compound & symmetry & functional & result \\
\hline
CaIrAs & Cmcm & DFT-r2SCAN & 5d orbital population per Ir atom (occupied states) 8.2; normalized first moment of the occupied Ir 5d projected density of states about E$_F$ -2.91 eV; 4s orbital population per As atom (occupied states) 1.7; normalized first moment of the occupied As 4s projected density of states about E$_F$ -12.13 eV; 4p orbital population per As atom (occupied states) 4.0; normalized first moment of the occupied As 4p projected density of states about E$_F$ -4.27 eV \\
Tl$_5$Sn$_3$Br$_{12}$ & P$\bar{6}$2m & r2SCAN+rVV10 & 6s orbital population per Tl atom (occupied states) 2.0; normalized first moment of the occupied Tl 6s projected density of states about E$_F$ -3.89 eV; 6p orbital population per Tl atom (occupied states) 0.8; 5s orbital population per Sn atom (occupied states) 1.9; normalized first moment of the occupied Sn 5s projected density of states about E$_F$ -5.22 eV; 5p orbital population per Sn atom (occupied states) 1.5 \\
CsCaPuF$_6$ & Imma & r2SCAN+U & 2p orbital population per F atom (occupied states) 5.6; VBM-referenced center of mass of the occupied F 2p partial DOS -5.27 eV \\
SrAu$_4$Al$_4$ & I4/m & DFT-r2SCAN & 5d orbital population per Au atom (occupied states) 9.6; normalized first moment of the occupied Au 5d projected density of states about E$_F$ -5.82 eV; 3p orbital population per Al atom (occupied states) 2.5; normalized first moment of the occupied Al 3p projected density of states about E$_F$ -4.11 eV \\